DFT results

When CuMnSbS₄ (Imma, No. 74) is calculated with r²SCAN, the shear modulus μ is 28.9 GPa, the Young modulus is 77.0 GPa, the lateral contraction ratio ν is 0.33, the volumetric mass density is 4.45 g/cm^3, the bulk modulus B is 76.1 GPa and the universal anisotropic index is 1.3. When NbPS (Immm, No. 71) is calculated with r²SCAN, the worst-axis ρ_0λ is 49.1 ×10⁻¹⁶ Ω m². We ran r2SCAN+rVV10 on Nb₂PS₁₀ (P2₁2₁2, No. 18) and found that its enthalpy of formation is -0.69 eV/atom. When CuInSeS (I212121) is calculated with r²SCAN, the average net Bader charge per Cu atom is 0.48 e, the average net Bader charge per In atom is 1.20 e, the average net Bader charge per Se atom is -0.76 e and the average net Bader charge per S atom is -0.91 e.